Calculated properties

Within r2SCAN, Al at the Σ17 (530)/[001] STGB of body-centered cubic Mo (Mo-site substitution, d = 1.9 Å from the GB plane, GB area per solute 0.87 nm²) (remark: this method missed its lab check) is found to have a segregation energy from a substitutional site in bulk Mo (negative if bound) of -0.09 eV.
Within RPBE, Ti-segregated Mo(110)/TiN(001) coincidence interface (one solute atom per 0.84 nm², with TiN strained -1.9% and -4.1% to fit a 12:10 surface-cell match at 26.2° rotation) (remark: not checked against measurements; an idealized interface, with no sites tried inside the TiN) is found to have a segregation energy from a substitutional site in bulk Mo (negative if bound) (most stable site) of -0.12 eV.